Computed values

## Pt5PdCa6 in Cmmm, No. 65
r²SCAN results
mean Bader charge (Ca): 1.36 e
mean Bader charge (Pd): -1.01 e
mean Bader charge (Pt): -1.43 e

## VBa4N4 in P-1, No. 2
r²SCAN results
nearest neighbours (V–N): 1.81 Å
nearest neighbours (Ba–N): 2.62 Å

## Cs2KPa2O7 in I4/mmm
r²SCAN results
wavelength (dip in reflectance): 500 nm
reflectance (dip in reflectance): 6 %

## Co2PtTe6 in P-31m
r²SCAN+rVV10 results
remark: metallic, and in good metals electrons carry most of the heat
bulk over shear modulus: 2.18
longitudinal sound speed: 3.26 km/s
transverse sound speed: 1.74 km/s
mean sound speed: 1.94 km/s
Debye temperature: 202 K
minimum lattice thermal conductivity: 0.46 W/(m K)

## WZrLi2N4 in Pmn2_1, No. 31
r²SCAN results
electron density of states mass: 2.6 m_e
effective density of conduction states at 300 K: 1.1e+20 per cm³
distance to the next conduction band: 0.17 eV
hole mass: 1.7 m_e
hole density of states mass: 4.6 m_e
effective density of valence states at 300 K: 2.5e+20 per cm³

## SnCd2Rb3F9 in P-3m1, No. 164
r²SCAN shifted to the HSE06 gap results
refractive index at long wavelengths: 1.62
electronic permittivity: 2.61
refractive index at 589 nm: 1.65
birefringence at long wavelengths: 0.004
birefringence at 589 nm: 0.004
Abbe number: 21

## Ti2PtSe6 in C2/m, No. 12
r²SCAN+rVV10 results
colour CIELAB (L*): 67
colour CIELAB (a*): 1
colour CIELAB (b*): -1
colour CIELAB (C*): 2

## filled skutterudite Fe4SmP12, 57Fe Mössbauer effect
r²SCAN results
isomer shift against α-iron (Fe): 0.01 mm/s
quadrupole splitting (Fe): 0.54 mm/s
field gradient Vzz (Fe): 3.24 ×10²¹ V/m²
field gradient's asymmetry (Fe): 0.00

## Sn3InAu2 in Ibam, No. 72
r²SCAN results
field gradient Vzz (In): -25.8 ×10²¹ V/m²
field gradient's asymmetry (In): 0.27
quadrupole coupling size (In): 482 MHz
highest NQR line (In): 79.8 MHz

## AuMg4Sc5 in P4/mmm, No. 123
r²SCAN results
electrons per atom (filled shells, Sc 3d): 2.0
band centre from the Fermi level (filled shells, Sc 3d): -1.08 eV
electrons per atom (filled shells, Au 5d): 9.6
band centre from the Fermi level (filled shells, Au 5d): -5.20 eV

## ZnZr6N in P-1, No. 2
r²SCAN results
reflectance (450 nm): 54 %
reflectance (550 nm): 55 %
reflectance (633 nm): 56 %
reflectance (650 nm): 56 %

## Tl13Na3K8 in R-3m, No. 166
r²SCAN results
remark: metallic, and in good metals electrons carry most of the heat
bulk over shear modulus: 1.64
longitudinal sound speed: 2.23 km/s
transverse sound speed: 1.29 km/s
mean sound speed: 1.43 km/s
Debye temperature: 131 K
minimum lattice thermal conductivity: 0.25 W/(m K)

## Ta2HfN in P4/nmm, No. 129
r²SCAN results
unscreened plasma energy of free electrons: 4.76 eV
least unscreened plasma energy over polarisations: 3.82 eV
lowest plasmon: 20.83 eV
plasmonic quality −ε1/ε2 at 633 nm: 0.58
sunlight absorbed by an opaque piece: 37 %
daylight through a 10 nm film: 32 %

## Ba2TiS4 in I4/mmm
r²SCAN+rVV10 shifted to the HSE06 gap results
refractive index at 589 nm (across c): 3.75
refractive index at 589 nm (along c): 3.39

## InRbO2 in R-3m, No. 166
r²SCAN results
energy above hull: 0.0 meV/atom
cohesive energy: 3.94 eV/atom
density: 6.22 g/cm³

## Ru4Ce3Ge13 in P4_2mc, No. 105
r²SCAN results
states at the Fermi level: 0.49 per eV per atom